When HfO3Sr (Cmcm) is calculated with PET-OMat-S (machine-learned potential), the volume is 14 Å³ per atom. We ran hybrid DFT (HSE06) on Ca2O6ScV (I4/m) ((001) in-plane biaxial strain of +2%) and found that its calculated band gap is 2.8 eV. We ran DFT (LDA) on Mo3S4Se4Sn (Pmm2) ((010) in-plane biaxial strain of -0.75%) and found that its calculated band gap is 0.0 eV. When rocksalt CNb is calculated with DFT (PBEsol), the density of states within about 0.2 eV of the Fermi level is 0.360 states/eV per atom, the mean Fermi velocity is 8.202 10⁵ m/s, the shear modulus (Hill average) is 222.4 GPa, the Young's modulus (Hill average) is 542.2 GPa, the elastic constant C11 is 721.8 GPa and the elastic constant C12 is 121.9 GPa. As measured, it has a shear modulus of 182 GPa, a Young's modulus of 580 GPa, a C11 of 620 GPa (rock salt, single crystal) and a C12 of 200 GPa (rock salt, single crystal).